Calculated properties

Calculations on Ca on Al's site next to Si on Al's site in α-Al2O3 (space group R-3c) (charge +2, spin 1, about C1 symmetry, nucleus: Al with 6 O at 1.80 to 2.15 Å, 5.86 Å from the atom with the most spin) with PBEsol on HSE06 geometries yield a ²⁷Al quadrupolar coupling constant of -7.10 MHz and an atomic spin population (Voronoi partitioning) of -0.002 electrons. Calculations on a chromium substitutional on aluminum (Cr_Al) in wurtzite aluminum nitride (charge 0, spin 3/2, about Cs symmetry, nucleus: Al with 4 N at 1.88 to 1.89 Å, 3.05 Å from the atom with the most spin) with PBEsol on HSE06 geometries yield a ²⁷Al quadrupolar coupling constant of 2.23 MHz and an atomic spin population (Voronoi partitioning) of 0.005 electrons.